Calculated properties

wurtzite Al$_{0.75}$Sc$_{0.25}$N with substitutional Zn on 18.8% of cations, charge-compensated by N vacancies on 6.25% of the N sublattice, fully relaxed, single Al$_{27}$Sc$_{12}$Zn$_9$N$_{45}$ SQS by r2SCAN+rVV10 (remark: not checked against measurements) → unit-cell edge length a 3.271 Å, c-axis lattice constant 5.057 Å
perovskite CaTiO3 with 7 Zr for Ti in 8 formula units, one quasi-random cell, stress-free, space group P-1, pseudocubic axes a ≤ b ≤ c by GGA-PBEsol (remark: not checked against measurements) → unit-cell edge length a 3.964 Å, b-axis lattice constant 3.972 Å, c lattice parameter 3.973 Å, V$_{cell}$/Z 62.51 Å^3, average cation–anion–cation bond angle between linked octahedra 145.8 deg, max. cell-angle deviation from 90° 1.9 deg
wurtzite-structure Al$_{0.75}$Sc$_{0.25}$N with 33.3% of its cation sites occupied by Ga, fully relaxed, single Al$_{20}$Ga$_{16}$Sc$_{12}$N$_{48}$ SQS by r²SCAN → unit-cell edge length a 3.242 Å, c-axis lattice constant 5.110 Å
HfO$_2$:Al (Pca2₁, 6.25% cation-site substitution, 1.56% of O sites vacant for charge balance), (001) film, -1% epitaxial strain, one Hf$_{30}$Al$_2$O$_{63}$ SQS supercell by r2SCAN+rVV10 (remark: not checked against measurements) → unit-cell edge length a 5.171 Å, b lattice parameter 4.948 Å, c-axis lattice constant 5.062 Å
wurtzite GaN with Sc on 25% of the cation sites, (0001) film at -1% biaxial strain, one quasi-random Ga36Sc12N48 cell by r²SCAN (remark: not checked against measurements) → unit-cell edge length a 3.240 Å, c-axis lattice constant 5.251 Å
layered hexagonal (held flat) GaN with Gd on 16.7% of the cation sites, clamped to the wurtzite phase's (0001) plane at -1% biaxial strain, one quasi-random Ga40Gd8N48 cell by GGA-PBEsol (remark: not checked against measurements) → unit-cell edge length a 3.260 Å, c-axis lattice constant 5.402 Å
rutile TiO2 with 6 Zr for Ti in 8 formula units, one quasi-random cell, stress-free, space group Cm, the ideal rutile cell's axes a ≤ b by GGA-PBEsol (remark: not checked against measurements) → unit-cell edge length a 4.801 Å, b-axis lattice constant 4.801 Å, c lattice parameter 3.167 Å, V$_{cell}$/Z 36.49 Å^3, max. cell-angle deviation from 90° 0.5 deg
(001)-oriented SrTiO$_3$/BaZrO$_3$ perovskite superlattice, 3 and 1 cation planes in turn, stress-free, space group Pc, pseudocubic axes a ≤ b by GGA-PBEsol (remark: not checked against measurements) → unit-cell edge length a 3.982 Å, b-axis lattice constant 3.982 Å, c lattice parameter 3.957 Å, V$_{cell}$/Z 62.74 Å^3, average cation–anion–cation bond angle between linked octahedra 167.6 deg, max. cell-angle deviation from 90° 0.2 deg